IrCo$_{5}$Al$_{2}$ in No. 38
functional: PBEsol
magnetization M: 0.87 μB/atom